First-principles data

According to AM05, Fe2SnGe [Immm] has a DOS within ~0.4 eV of EF of 0.797 states/eV per atom.

According to HSE06, MnFeAgAl3 [I4/mmm] has a DOS within ~0.4 eV of EF of 0.246 states/eV per atom, an electron spin polarization in an energy window around EF of -29.17 % and a largest local spin magnetic moment μ_spin of 3.711 Bohr magnetons.

According to BEEF-vdW, FePt [Fddd] has a DOS within ~0.4 eV of EF of 0.908 states/eV per atom, an electron spin polarization in an energy window around EF of -60.31 % and a largest local spin magnetic moment μ_spin of 2.969 Bohr magnetons. Experiment gives FePt (CuAuI type, P4/mmm) an ordered moment of 2.8 μB (for Fe, 300 K, atomically ordered).

At the AM05 level, BaCaSr2Au8 [C2/m] shows a DOS within ~0.4 eV of EF of 0.356 states/eV per atom.

At the optB88-vdW level, Sn7Ge6Pb2Si [Pm] shows a DOS within ~0.4 eV of EF of 0.126 states/eV per atom.

According to PBEsol, MoWFe8 [Cmmm] (remark: doubtful: it relaxed to a cell whose proportions differ from the given one's by over 8%) has a DOS within ~0.4 eV of EF of 0.825 states/eV per atom, an electron spin polarization in an energy window around EF of 15.76 %, a modulus of rigidity (Hill average) of 85.44 GPa, a VRH Young's modulus of 228.5 GPa, a maximum zone-centre vibrational frequency of the computational cell of 304.8 cm-1 and a largest local spin magnetic moment μ_spin of 2.456 Bohr magnetons.

At the AM05 level, MgSc2In [C2/m] shows a DOS within ~0.4 eV of EF of 0.906 states/eV per atom.

At the HISS level, TaVCu6Zn4 [I4/mmm] (under +3.6% shear between [110] and [001]) (remark: doubtful: it relaxed to a cell whose proportions differ from the given one's by over 8%) shows a DOS within ~0.4 eV of EF of 0.315 states/eV per atom, a strain energy of 5.642 meV per atom and a shear stress σs of 3.854 GPa.

At the r2SCAN+SOC level, WTiSi4 [P4/nmm] shows a DOS within ~0.4 eV of EF of 0.344 states/eV per atom.

At the r²SCAN level, Sc5TiIn2N2 [I4/mmm] shows a DOS within ~0.4 eV of EF of 0.520 states/eV per atom and a ΔE_mix vs. Pm-3m Ti3InN and Pm-3m Sc3InN of 20.55 meV per atom.

According to HSE06, SrCa3Zn6Ga2 [R3m] has a DOS within ~0.4 eV of EF of 0.412 states/eV per atom.

According to PBEsol, MoNb2AlC2 [P3m1] has a DOS within ~0.4 eV of EF of 0.443 states/eV per atom, a modulus of rigidity (Hill average) of 140.5 GPa, a VRH Young's modulus of 348.0 GPa, an elastic modulus C11 of 407.2 GPa, an elastic modulus C12 of 137.0 GPa and an elastic modulus C13 of 135.2 GPa.